First-principles data

DFT (r2SCAN) predicts that CaSc2In9 (P4/mmm) has an unscreened free-carrier plasma energy ħω_p of 5.63 eV, a lowest plasmon energy ħω_pl of 11.95 eV, a LSPR quality factor −ε′/ε″ (λ = 633 nm) of 0.82, a solar energy absorption of an opaque layer of 27 %, a T_vis of a 10 nm film of 19 % and a width of the hyperbolic region of 0.00 eV.
DFT (r2SCAN) predicts that WMoSi4 (P4/mmm) has an unscreened free-carrier plasma energy ħω_p of 2.49 eV, a minimum unscreened plasma energy over polarizations of 2.34 eV, a solar energy absorption of an opaque layer of 56 %, a T_vis of a 10 nm film of 26 %, a width of the hyperbolic region of 0.00 eV and a mean interband ε″ (800–2500 nm) of 3.4.
DFT (r2SCAN) gives YCuAuIn (F-43m) an unscreened free-carrier plasma energy ħω_p of 5.29 eV, a lowest plasmon energy ħω_pl of 12.56 eV, a LSPR quality factor −ε′/ε″ (λ = 633 nm) of 0.52, a solar energy absorption of an opaque layer of 38 %, a T_vis of a 10 nm film of 27 % and a mean interband ε″ (800–2500 nm) of 28.
DFT (r2SCAN) predicts that Hf4AlGeN2 (P-6m2) has an unscreened free-carrier plasma energy ħω_p of 4.63 eV, a minimum unscreened plasma energy over polarizations of 3.16 eV, a lowest plasmon energy ħω_pl of 15.79 eV, a solar energy absorption of an opaque layer of 41 %, a T_vis of a 10 nm film of 26 % and a width of the hyperbolic region of 0.00 eV.
DFT (r2SCAN) gives Mg4Pd5Zn (P4/mmm) an unscreened free-carrier plasma energy ħω_p of 6.60 eV, a minimum unscreened plasma energy over polarizations of 6.23 eV, a lowest plasmon energy ħω_pl of 13.58 eV, a LSPR quality factor −ε′/ε″ (λ = 633 nm) of 0.91, a solar energy absorption of an opaque layer of 28 % and a T_vis of a 10 nm film of 40 %.
DFT (r2SCAN) gives Y3Pd7Ge4 (C2/m) an unscreened free-carrier plasma energy ħω_p of 2.81 eV, a minimum unscreened plasma energy over polarizations of 2.54 eV, a lowest plasmon energy ħω_pl of 13.86 eV, a LSPR quality factor −ε′/ε″ (λ = 633 nm) of 0.04, a solar energy absorption of an opaque layer of 44 % and a T_vis of a 10 nm film of 29 %.
DFT (r2SCAN) gives Pd8In2Bi (P4/mmm) an unscreened free-carrier plasma energy ħω_p of 4.19 eV, a LSPR quality factor −ε′/ε″ (λ = 633 nm) of 0.50, a solar energy absorption of an opaque layer of 35 %, a T_vis of a 10 nm film of 22 %, a width of the hyperbolic region of 0.00 eV and a mean interband ε″ (800–2500 nm) of 44.
DFT (r2SCAN) predicts that Au5Zn4Bi (P4/mmm) has an unscreened free-carrier plasma energy ħω_p of 6.76 eV, a minimum unscreened plasma energy over polarizations of 5.71 eV, a lowest plasmon energy ħω_pl of 11.41 eV, a LSPR quality factor −ε′/ε″ (λ = 633 nm) of 0.89, a solar energy absorption of an opaque layer of 21 % and a T_vis of a 10 nm film of 17 %.